First-principles data

In$_{3}$GaSe$_{3}$S (P3m1, trigonal), substitutional As impurity at the S site, at a (0001) biaxial strain of -3% (ordered structure's axes), site fraction 1/4; PBE+D3(BJ) (remark: doubtful: the moment doesn't fit the electron count, so bands are partly filled on this k-mesh); total magnetic moment per cell: 0.555 Bohr magnetons; largest local magnetic moment (spin contribution): 0.058 Bohr magnetons
CuCrS2 (R3m), Ni substituting for Cr, 1 in 7; DFT (r2SCAN) (remark: doubtful: the moment doesn't fit the electron count, so bands are partly filled on this k-mesh); total magnetic moment per cell: 19.15 Bohr magnetons; largest local magnetic moment (spin contribution): 2.757 Bohr magnetons
Li$_{6}$CoCl$_{8}$ (I4/mmm, tetragonal), substitutional Mg impurity at the Li site, 1 out of 12; DFT (PBEsol); total magnetic moment per cell: 4.999 Bohr magnetons; largest local magnetic moment (spin contribution): 2.186 Bohr magnetons
alpha-PbO2-type ZnF$_{2}$, neutral F vacancy, simulation box of 24 atoms; DFT (PBEsol) (remark: doubtful: the moment doesn't fit the electron count, so bands are partly filled on this k-mesh); total magnetic moment per cell: 0.531 Bohr magnetons; largest local magnetic moment (spin contribution): 0.023 Bohr magnetons
Al2Se3 (Cc), Sb substituting for Se (site 1 of 3), 16.7% Sb; PBEsol+D3 (remark: doubtful); total magnetic moment per cell: 0.382 Bohr magnetons; largest local magnetic moment (spin contribution): 0.298 Bohr magnetons
GaAl$_{5}$P$_{6}$ (P3m1, trigonal), neutral Al vacancy (site 5 of 5), simulation box of 36 atoms; DFT (r2SCAN) (remark: doubtful: the moment doesn't fit the electron count, so bands are partly filled on this k-mesh); total magnetic moment per cell: 1.125 Bohr magnetons; largest local magnetic moment (spin contribution): 0.300 Bohr magnetons
YSc$_{2}$In$_{2}$N$_{5}$ (R$\bar{3}$m, rhombohedral), substitutional Pb impurity at the In site, 1 out of 6; DFT (PBE); total magnetic moment per cell: 0.995 Bohr magnetons; largest local magnetic moment (spin contribution): 0.208 Bohr magnetons
Cs$_{2}$ClBr (P4/mmm, tetragonal), substitutional S impurity at the Br site, 25% S doping, +1.2% biaxial strain in the (001) plane; PBEsol+D3(BJ); total magnetic moment per cell: 1 Bohr magnetons; largest local magnetic moment (spin contribution): 0.914 Bohr magnetons
Cd$_{6}$S$_{5}$Te (P3m1, trigonal), substitutional Li impurity at the Cd site (site 4 of 6), with 16.7% lithium; DFT-LDA (remark: doubtful); total magnetic moment per cell: 0.001 Bohr magnetons; largest local magnetic moment (spin contribution): 0.001 Bohr magnetons
Hf$_{2}$CoAuSn$_{2}$ (R3m, rhombohedral), neutral Hf vacancy (4-fold site), simulation box of 24 atoms; DFT-LDA (remark: doubtful: the moment doesn't fit the electron count, so bands are partly filled on this k-mesh); total magnetic moment per cell: 0.667 Bohr magnetons; largest local magnetic moment (spin contribution): 0.477 Bohr magnetons
Cd$_{4}$S$_{3}$Se (Pmm2, orthorhombic), substitutional Mn impurity at the Cd site (next to 4 S), 1 out of 16; DFT (PBE); total magnetic moment per cell: 5 Bohr magnetons; largest local magnetic moment (spin contribution): 4.097 Bohr magnetons
Ta$_{2}$O$_{5}$ (Cmmm, orthorhombic), neutral O vacancy (site 1 of 3), simulation box of 28 atoms; DFT-LDA (remark: doubtful: the moment doesn't fit the electron count, so bands are partly filled on this k-mesh); total magnetic moment per cell: 1.183 Bohr magnetons; largest local magnetic moment (spin contribution): 0.103 Bohr magnetons
Sb2FeGaO6 (R3), Sn substituting for Sb (site 2 of 2), 1 in 6; PBEsol+U; total magnetic moment per cell: 14 Bohr magnetons; largest local magnetic moment (spin contribution): 4.158 Bohr magnetons
MgCdSSe (P3m1, trigonal), neutral Mg vacancy, simulation box of 36 atoms; r2SCAN+rVV10 (remark: doubtful); total magnetic moment per cell: 0.251 Bohr magnetons; largest local magnetic moment (spin contribution): 0.045 Bohr magnetons
MgCd$_{2}$S$_{2}$Se (Cm, monoclinic), substitutional P impurity at the S site (next to 3 Cd and 1 Mg), at a (11$\bar{2}$0) biaxial strain of -2.4% (ordered structure's axes), site fraction 1/8; DFT (PBE) (remark: doubtful: the moment doesn't fit the electron count, so bands are partly filled on this k-mesh); total magnetic moment per cell: 0.775 Bohr magnetons; largest local magnetic moment (spin contribution): 0.317 Bohr magnetons
Cu$_{2}$FeSnS$_{4}$ (Fmm2, orthorhombic), substitutional Pd impurity at the Cu site, 1 out of 8; r2SCAN+rVV10 (remark: doubtful: the moment doesn't fit the electron count, so bands are partly filled on this k-mesh); total magnetic moment per cell: 0.671 Bohr magnetons; largest local magnetic moment (spin contribution): 3.210 Bohr magnetons